Calculated properties

Within optB88-vdW//rev-vdW-DF2, the reaction Ru(PhEt)(chd)* + O* → Ru(cyclo[CH2CHCHCHCHCH])(PhEt)* + OH* on Ru(10-15) precovered with 5.9 O per nm² (1.69 nm² cell, PhEt: ethylbenzene, chd: 1,3-cyclohexadiene) (remark: the same calculation in rev-vdW-DF2 missed its lab check on clean surfaces' barriers; the barrier may be far too high, as the path may not begin at the reactant's lowest pose; the layer rearranges into a higher form than its reference, and a lower one may exist; the search may have missed a lower arrangement of the layer; a lower path, on which other bonds change too, may exist; the clean surface was searched harder than the layer; only an estimate, as no saddle converged; the clean surface's cell may differ in width) is found to have an energy of the transition state less that on the clean surface, both relative to the gas of 2.56 eV. Within r2SCAN+rVV10//rev-vdW-DF2, the dissociation of adsorbed CH3CH2I into adsorbed CH2CH2I and H on F-precovered Mo(110) (10.7 F atoms per nm²) (supercell area of 1.12 nm²) (remark: the same calculation in rev-vdW-DF2 missed its lab check on clean surfaces' barriers; the layer has a lower arrangement that the search missed; the barrier may be too high, as the path starts above the reactants' lowest state; the layer rearranges into a higher form than its reference, and a lower one may exist; the clean surface's value is doubtful) is found to have an energy of the transition state less that on the clean surface, both relative to the gas of 1.34 eV.